{"compound": "(2×2)-O/Ru(0001) (0.25 ML, hcp hollow)", "system": "surface Ru atom (bonded to 9 Ru, and to P of the adsorbate; 1.2 Å below the adsorbate-free surface's top heavy atom; one of 2 alike) beside reacted PCl3 (split into ClP (on O and Ru) and 2 × Cl (on Ru)), surface coverage 0.99 nm⁻²", "method": "RPBE ΔSCF on r²SCAN+rVV10 geometries", "remark": "its lab check passed, but had no case like this; other products may be lower", "EB(Ru 3d5/2) (EF = 0, calibrated to one experimental line) [eV]": 279.76, "Ru 3d5/2 CLS relative to the substrate component [eV]": -0.23}
{"compound": "pristine RuAl (110) facet", "system": "surface Ru atom (bonded to 6 Al and 4 Ru, and to N of the adsorbate; 0.2 Å above the adsorbate-free surface's top heavy atom) beside intact adsorbed MeNH2, surface coverage 1.00 nm⁻²", "method": "r²SCAN ΔSCF on r²SCAN+rVV10 geometries", "remark": "its lab check passed, but had no case like this; its calibration, in a metal, may not carry over", "EB(Ru 3d5/2) (EF = 0, calibrated to one experimental line) [eV]": 278.91}